Compound	Space group	Case	Method	Remark	Result
substitutional B–Sc pair on Al sites at the 180° (11-20) domain wall of wurtzite AlN	-	IDB in the armchair configuration, complex in the 0 charge state occupying (0.333, 0.667, 0) and (-0.667, -0.333, 0) of the nonpolar parent structure, one every 107 Å² of wall	r²SCAN on r²SCAN+rVV10 geometries	not checked against measurements	binding energy to the wall (positive if they attract) 0.256 eV; size of its energy difference between the two domains 0.000 eV
anatase TiO2 co-doped with 1 La on Ti and 1 F on O sites per 16 formula units	-	lowest arrangement found, stress-free, space group Pm, the ideal anatase cell's axes a ≤ b, single domain at 0 K and fixed strain	r²SCAN+rVV10 with PBEsol's Born charges and ε∞	this method missed its lab check; the cell is polar, so this may be a frozen ferroelectric's response	permittivity between fields of ±1 MV/cm (along a) 51.3; polarization induced by 1 MV/cm (along a, in the stiffer sense) 4.44 μC/cm²; energy density stored at 1 MV/cm (along a, in the stiffer sense) 2.20 J/cm³; polarization induced by 1 MV/cm (along a, in the softer sense) 4.46 μC/cm²; energy density stored at 1 MV/cm (along a, in the softer sense) 2.21 J/cm³
an O vacancy with added 2 H near the interface of amorphous Al2O3 on bixbyite In2O3(001)	-	4.7 Å into the bixbyite In2O3 from interface 1	r2SCAN meta-GGA	one site in one model; the passivant doesn't stay bonded at the defect; this method missed its lab check	O-H bond length (charge state +4) 0.975 Å; harmonic O-H stretch wavenumber (charge state +4) 3514 cm-1; anharmonic O-H stretch wavenumber (charge state +4) 3249 cm-1; harmonic O-D stretch wavenumber (charge state +4) 2558 cm-1; anharmonic O-D stretch wavenumber (charge state +4) 2419 cm-1
HfO2	Pca21	interstitial H	r2SCAN meta-GGA	-	Bader charge of the H atom (defect charge +1) 0.58 e; Bader charge of the H atom (defect charge -1) -0.54 e
an O vacancy in amorphous Ga-Zn oxide (Ga:Zn = 2:1)	-	168-atom sample no. 4, Fermi level at the conduction band minimum, against ½O2	HSE06 hybrid DFT	a learned potential made the glass; not checked against measurements	lowest formation energy plus long-range migration barrier (charge +2) 4.97 eV
a-Ga-Zn-O (cation ratio Ga:Zn = 5:1)	-	O atom (bonded to 2 Ga and 1 Zn; 2.91 Å from the defect) at an O vacancy holding one H (charge -1; as H on metal; the missing O was bonded to 2 Ga and 2 Zn; nearest metals Ga at 1.4 Å, Ga at 1.7 Å, Ga at 2.1 Å, Ga at 3.0 Å and Ga at 3.6 Å)	LAK on r²SCAN geometries	such values missed their lab check; a learned potential made the glass; metals trap two of the electrons, and in HSE06 such forms are almost never as stable as charge +1	quadrupole coupling C_Q of ¹⁷O 3.83 MHz
the gas-phase dissociative electron attachment e⁻ + GaMe2(iPr) → GaMe(iPr)⁻ + CH3	-	-	PBE0-D3(BJ)//ωB97X-D3(BJ)	not checked against measurements	thermochemical threshold energy at 0 K 2.13 eV
CH2NH2 adsorbate on Mo(321)	-	-	rev-vdW-DF2	-	net Bader charge on the adsorbate -0.33 e; work function change on adsorption (one adsorbate per 1.11 nm²) -0.74 eV; highest harmonic wavenumber of the adsorbate 3456 cm-1
amorphous Al2O3 film surface with an areal OH density of 7.2/nm²	-	reaction O-H* + MoCp2H2 → O-MoH2(C5H5)* + CpH (MoCp2H2 = bis(cyclopentadienyl)dihydridomolybdenum) at a full inhibitor layer of acetic acid (bound by AcOH + OH* → C2H3O2* + H2O; 5.4 per nm²), less one molecule per cell,, surface cell area 1.11 nm², p = 10 Pa	transition-state theory on optB88-vdW//r²SCAN+rVV10	not checked against measurements; a higher saddle may lie on the way; an unconfirmed saddle; one patch of a glass that a learned potential made; the reference layer relaxed to a lower form; the separated products may be too high; the slab has a lower form; with estimated vibrations	log10 of the net rate per site in s⁻¹, ignoring competing reactions (150 °C) -34.5; log10 of the net rate per site in s⁻¹, ignoring competing reactions (250 °C) -28.1; log10 of the net rate per site in s⁻¹, ignoring competing reactions (350 °C) -23.7
cubic Ag	Fm-3m, #225	substitutional Li solute on the Ag site at a coherent (111) twin boundary	r2SCAN meta-GGA	this method missed its lab check	change in the fault energy per 1% of sites (estimated for a dilute random solution) -0.2 mJ/m²
gaseous ZrF	-	name: zirconium monofluoride	B2GP-PLYP-D3(BJ)//ωB97X-D3(BJ)	a ground state's spin is unsure; spin-contaminated	vertical ionization energy 6.72 eV
cobalt at the Σ5 [001](210) symmetrical tilt grain boundary in fcc copper	-	occupying Cu lattice sites, 3.5 solutes per nm²	PBEsol + Landauer transport	the same calculation in r2SCAN missed its lab check on pure metals' clean boundaries; the solute hardly binds there; the solute's site lies off the boundary plane; the functionals differ widely on the added resistance; what a magnetic solute adds depends strongly on the functional	specific resistance of one spin channel alone (spin up) 0.338 fΩ m²; specific resistance of one spin channel alone (spin down) 1.38 fΩ m²
low quartz (SiO2)	-	Si-site C adjacent to Si-site Al, spin-1/2 center with charge 0 and roughly C1 symmetry	r²SCAN on HSE06 geometries	-	net spin on all the Al atoms 0.00 electrons; net spin on all the C atoms 0.00 electrons; net spin on all the O atoms 1.01 electrons; net spin on all the Si atoms -0.01 electrons
cementite-type Co3C	-	-	optB88-vdW//rev-vdW-DF2	not checked against measurements	harmonic free energy of formation at 200 °C 0.108 eV/atom; harmonic free energy of formation at 300 °C 0.105 eV/atom; harmonic free energy of formation at 400 °C 0.102 eV/atom
gas-phase reaction Y(OtBu)3 + H2O → Y(OH)(OtBu)2 + tBuOH	-	-	PBE0-D3(BJ)	not checked against measurements	reaction enthalpy at 298 K 9.0 kJ/mol; reaction entropy at 298 K and 1 bar 25 J/(mol K)
SiH2Cl2* → SiH2Cl* + Cl* on Si-terminated C54-TiSi2(111) with preadsorbed N(CH3)2 at 3.7 nm⁻²	-	periodic surface cell of 1.36 square nanometres	rev-vdW-DF2	not checked against measurements; an adsorbed state may be short-lived; it may split as it lands; the layer rearranges into a higher form than its reference, and a lower one may exist	reaction energy (each species adsorbed separately) 0.02 eV
gas-phase DEA channel CoH(CO)3 + e⁻ → CoH(CO)2⁻ + CO	-	-	r²SCAN-D4//ωB97X-D3(BJ)	not checked against measurements; the double hybrid and the other functionals disagree	thermochemical threshold energy at 0 K 0.19 eV
a-In–Ga–Zn–O with cation ratio In:Ga:Zn = 4:2:3	-	O atom (bonded to 3 In and 1 Ga; 2.76 Å from the defect) at an O vacancy holding one H (charge -1; as H on metal; the missing O was bonded to 3 In and 1 Zn; nearest metals In at 1.9 Å, In at 2.2 Å, In at 2.2 Å, In at 2.4 Å and Zn at 2.9 Å)	LAK on r²SCAN geometries	such values missed their lab check; a learned potential made the glass; it may ionize in a larger cell; metals trap two of the electrons, and in HSE06 such forms are almost never as stable as charge +1	quadrupole coupling C_Q of ¹⁷O 1.84 MHz
bulk In2O3	Ia-3	etch reaction 1/2 In2O3(s) + 3 iPrOH(g) → In(OiPr)3(g) + 1.5 H2O(g)	rev-vdW-DF2//r²SCAN+rVV10	only r2SCAN+rVV10 has a lab check's verdict	overall reaction energy per atom removed 2.12 eV
one Sn atom on unsupported 1H-MoS2 monolayer with three S columns removed around a single ring	-	as adsorbed	r²SCAN+rVV10	-	Bader charge of Sn 0.28 e; Hirshfeld moment of Sn 0.00 μB; net spin moment 0 μB; shortest Sn-Mo distance 2.83 Å
Heusler Ni2HfAl	Fm-3m	r2SCAN structure	LAK	-	ballistic conductance per area (across the (001) plane) 0.672 ×10¹⁵ S/m²; ballistic conductance per area (across the (110) plane) 0.770 ×10¹⁵ S/m²; ballistic conductance per area (across the (111) plane) 0.830 ×10¹⁵ S/m²
Tl	Fm-3m	r2SCAN structure	HSE06 + Boltzmann transport with a constant mean free path	the same calculation in r2SCAN missed its lab check; the lattice has imaginary phonons at 295 K in one or more functionals	ordinary weak-field Hall coefficient at 295 K (negative if electron-like) 1.02 ×10⁻¹⁰ m³/C
gas-phase dissociative electron attachment e⁻ + Te(iPr)F → Te(iPr) + F⁻	-	-	ωB97M-V//ωB97X-D3(BJ)	not checked against measurements; a structure keeps a stray imaginary mode	thermochemical threshold energy at 0 K 0.24 eV
Bi⁺ + NH2⁻ ion-pair channel in electron collisions with gas-phase Bi(NH2)	-	-	B2GP-PLYP-D3(BJ)//ωB97X-D3(BJ)	not checked against measurements; an atom's spin-orbit lowering may be too small	thermochemical threshold energy at 0 K 8.61 eV
β-Si3N4 (0001) with surface densities of 6.0 nm⁻² for NH2 and 6.0 nm⁻² for NH	-	intact adsorbed SiF2, surface coverage 0.67 nm⁻²	r²SCAN on r²SCAN+rVV10 geometries	at best metastable, as a reacted form is lower	shift of the vacuum level by the adsorbate (relative to the adsorbate-free surface) 1.06 eV
the gas-phase dissociation TiCl4(OMe2) → TiCl3(OMe2) + Cl	-	-	B2GP-PLYP-D3(BJ)//ωB97X-D3(BJ)	not checked against measurements	bond dissociation energy at 0 K 3.24 eV
gas-phase dissociative electron attachment e⁻ + GeH(NMe2)2 → GeH(NMe2) + NMe2⁻	-	-	r²SCAN-D4//ωB97X-D3(BJ)	not checked against measurements	thermochemical threshold energy at 0 K 0.86 eV
gaseous InHMeCl⁺	-	doublet, cation of: chlorohydrido(methyl)indium	ωB97X-D3(BJ)	-	zero-point energy 1.112 eV; lowest harmonic wavenumber 15 cm-1; highest harmonic wavenumber 3265 cm-1
gaseous MoO2S	-	name: dioxosulfidomolybdenum	r²SCAN-D4//ωB97X-D3(BJ)	not checked against measurements	vertical ionization energy 9.75 eV; adiabatic ionization energy 9.48 eV; vertical electron affinity 3.06 eV; adiabatic electron affinity 3.29 eV; anion vertical detachment energy 3.64 eV
hydroxylated rutile SnO2(110), with 4.7 terminal OH and 4.7 bridging OH per nm², after adsorbing 0.8 HCl per nm²	-	removal of one surface atom as H2O(g), in-plane supercell area: 1.29 nm2	r²SCAN+rVV10	not checked against measurements; an upper bound; sensitive to the slab's thickness	removal energy (at the easiest site found, with any ligands taken from the surface) 0.67 eV
CHCCCH adsorbed on Ru(10-15)	-	-	optB88-vdW//rev-vdW-DF2	the same calculation in rev-vdW-DF2 missed its lab check	adsorption energy (negative if bound) -4.64 eV; formation energy (against CH4(g) and H2(g)) 4.07 eV
amorphous InGaZnO4 of low density (4.75 g/cm³)	-	O atom (bonded to 2 In and 1 Zn; 3.60 Å from the defect) at interstitial H (charge +1; as a hydroxyl; nearest metals In at 2.8 Å, In at 2.8 Å, Ga at 2.8 Å, In at 2.9 Å and Ga at 2.9 Å)	r2SCAN meta-GGA	such values missed their lab check; a learned potential made the glass	quadrupole coupling C_Q of ¹⁷O 5.16 MHz; field-gradient asymmetry η 0.37